| crystal | space group | case | theory | remark | result |
|---|---|---|---|---|---|
| Ru2Si | Pnma, no. 62 | freestanding 0.7 nm thick membrane with (100) surface orientation, made, 16 atomic layers thick, Ru surface and Si subsurface layers on each side, 0.18 Å apart before relaxation | RPBE on rescaled r2SCAN geometries | not checked against measurements | E − E_bulk per atom (0 K, μ of excess atoms set to that of diamond-cubic Si) 0.398 eV per atom; surface energy per nominal area at 0 K (excess atoms referenced to diamond-cubic Si) 1.69 J/m2 |
| Al3Ti | I4/mmm, no. 139 | freestanding 1.83 nm thick membrane with (101) surface orientation, made, D0₂₂ phase, N = 21 layers, Al-terminated both sides, cut at 0.87 Å above the next Al layer | PBEsol on rescaled r2SCAN geometries | not checked against measurements | formation energy per atom relative to the bulk compound at 0 K (chemical potential of excess atoms taken from aluminum metal) 0.180 eV per atom; 0 K surface excess energy per nominal area with a metallic Al reservoir for off-stoichiometric atoms 1.70 J/m2 |
| NbSi2 | P6222, no. 180 | free-standing wire, 0.97 nm across and running along [10-10],, Nb14Si28 per period, 42 atoms in total | r2SCAN meta-GGA | not checked against measurements | energy per atom relative to the bulk crystal at 0 K 0.767 eV per atom; excess energy normalized by the nominal surface area at 0 K 2.03 J/m2 |
| Pt2Si | I4/mmm, no. 139 | free-standing wire, 0.45 nm across and running along [100],, Pt2Si2 per period, 4 atoms in total | r2SCAN meta-GGA | not checked against measurements | E − E_bulk per atom (0 K, μ of excess atoms set to that of diamond-cubic Si) 1.273 eV per atom; surface energy per nominal area at 0 K (excess atoms referenced to diamond-cubic Si) 1.47 J/m2 |
| Os2Al3 | I4/mmm, no. 139 | freestanding 0.66 nm thick membrane with (110) surface orientation, made, 3-layer slab | RPBE on rescaled r2SCAN geometries | not checked against measurements | energy per atom relative to the bulk crystal at 0 K 0.521 eV per atom; excess energy normalized by the nominal surface area at 0 K 1.97 J/m2 |
| OsAl | Pm-3m, no. 221 | free-standing wire, 0.45 nm across and running along [110],, Al3Os2 per period, 5 atoms in total | r2SCAN meta-GGA | not checked against measurements; partly reconstructed from the ideal cut; magnetic here, unlike the bulk, perhaps spuriously | formation energy per atom relative to the bulk compound at 0 K (chemical potential of excess atoms taken from aluminum metal) 1.787 eV per atom; 0 K surface excess energy per nominal area with a metallic Al reservoir for off-stoichiometric atoms 2.39 J/m2 |
| TaN | P-6m2 | free-standing 1.56 nm diameter [2-1-10] nanowire, 52 atoms per repeat, as Ta26N26 | r2SCAN meta-GGA | not checked against measurements; magnetic here, unlike the bulk, perhaps spuriously | energy per atom relative to the bulk crystal at 0 K 0.586 eV per atom; excess energy normalized by the nominal surface area at 0 K 3.39 J/m2 |
| HfSi2 | Cmcm, no. 63 | freestanding 0.47 nm thick membrane with (110) surface orientation, made, 8-atomic-layer slab with two Si-terminated surfaces, each cleaved 0.38 Å above the underlying Si layer | r2SCAN meta-GGA | not checked against measurements | E − E_bulk per atom (0 K, μ of excess atoms set to that of diamond-cubic Si) 0.719 eV per atom; surface energy per nominal area at 0 K (excess atoms referenced to diamond-cubic Si) 1.68 J/m2 |
| Co | Fm-3m, no. 225 | freestanding 1.1 nm thick membrane with (110) surface orientation, made, 9-layer slab | RPBE on rescaled PBEsol geometries | not checked against measurements | energy per atom relative to the bulk crystal at 0 K 0.268 eV per atom; excess energy normalized by the nominal surface area at 0 K 2.17 J/m2 |
| Ni | Fm-3m, no. 225 | freestanding 1.84 nm thick membrane with (110) surface orientation, made, 15-layer slab | r2SCAN on rescaled PBEsol geometries | not checked against measurements | energy per atom relative to the bulk crystal at 0 K 0.179 eV per atom; excess energy normalized by the nominal surface area at 0 K 2.52 J/m2 |
| IrSi | Pnma, no. 62 | freestanding 0.83 nm thick membrane with (101) surface orientation, made, 12 atomic layers thick, Ir surface and Si subsurface layers on each side, 0.21 Å apart before relaxation | RPBE on rescaled r2SCAN geometries | not checked against measurements | energy per atom relative to the bulk crystal at 0 K 0.430 eV per atom; excess energy normalized by the nominal surface area at 0 K 1.98 J/m2 |
| TiSi | Pnma, no. 62 | free-standing wire, 1.02 nm across and running along [010],, Ti10Si10 per period, 20 atoms in total | RPBE on rescaled r2SCAN geometries | not checked against measurements | energy per atom relative to the bulk crystal at 0 K 0.791 eV per atom; excess energy normalized by the nominal surface area at 0 K 2.14 J/m2 |
| HfN | Fm-3m, no. 225 | free-standing wire, 0.43 nm across and running along [110],, Hf2N2 per period, 4 atoms in total | RPBE on rescaled r2SCAN geometries | not checked against measurements | energy per atom relative to the bulk crystal at 0 K 1.419 eV per atom; excess energy normalized by the nominal surface area at 0 K 2.08 J/m2 |
| Cu2Al3 | P-3m1, no. 164 | freestanding 2.99 nm thick membrane with (0001) surface orientation, made, 30 atomic layers thick, Al surface and Cu subsurface layers on each side, 0.95 Å apart before relaxation | RPBE on rescaled r2SCAN geometries | not checked against measurements; run without spin, though it may be magnetic | energy per atom relative to the bulk crystal at 0 K 0.065 eV per atom; excess energy normalized by the nominal surface area at 0 K 1.03 J/m2 |
| PdSi | Pnma, no. 62 | free-standing wire, 0.97 nm across and running along [100],, Pd14Si14 per period, 28 atoms in total | r2SCAN meta-GGA | not checked against measurements; partly reconstructed from the ideal cut | energy per atom relative to the bulk crystal at 0 K 0.504 eV per atom; excess energy normalized by the nominal surface area at 0 K 1.33 J/m2 |
| Al2Sc | Fd-3m, no. 227 | freestanding 1.09 nm thick membrane with (111) surface orientation, made, 9 atomic layers thick, Al surface and Sc subsurface layers on each side, 1.64 Å apart before relaxation | PBEsol on rescaled r2SCAN geometries | not checked against measurements | formation energy per atom relative to the bulk compound at 0 K (chemical potential of excess atoms taken from aluminum metal) 0.216 eV per atom; 0 K surface excess energy per nominal area with a metallic Al reservoir for off-stoichiometric atoms 1.06 J/m2 |
| Al3Zr | I4/mmm | free-standing 2.8 nm thick (001) film, D023 structure, 19 atomic layers, both faces Al-terminated and cut 2.14 Å above the next Al/Zr layer | RPBE on rescaled r2SCAN geometries | not checked against measurements | formation energy per atom relative to the bulk compound at 0 K (chemical potential of excess atoms taken from aluminum metal) 0.095 eV per atom; 0 K surface excess energy per nominal area with a metallic Al reservoir for off-stoichiometric atoms 1.21 J/m2 |
| TaC | Fm-3m, no. 225 | free-standing wire, 0.42 nm across and running along [110],, Ta2C2 per period, 4 atoms in total | r2SCAN meta-GGA | not checked against measurements; magnetic here, unlike the bulk, perhaps spuriously | energy per atom relative to the bulk crystal at 0 K 2.203 eV per atom; excess energy normalized by the nominal surface area at 0 K 3.36 J/m2 |
| Ru2Al3 | I4/mmm | free-standing 1.21 nm diameter [110] nanowire, 37 atoms per repeat, as Al22Ru15 | PBEsol on rescaled r2SCAN geometries | not checked against measurements | formation energy per atom relative to the bulk compound at 0 K (chemical potential of excess atoms taken from ruthenium metal) 0.685 eV per atom; 0 K surface excess energy per nominal area with a metallic Ru reservoir for off-stoichiometric atoms 2.46 J/m2 |
| Ni2Al3 | P-3m1 | free-standing 1.06 nm diameter [0001] nanowire, 32 atoms per repeat, as Al19Ni13 | RPBE on rescaled r2SCAN geometries | not checked against measurements | formation energy per atom relative to the bulk compound at 0 K (chemical potential of excess atoms taken from nickel metal) 0.529 eV per atom; 0 K surface excess energy per nominal area with a metallic Ni reservoir for off-stoichiometric atoms 1.61 J/m2 |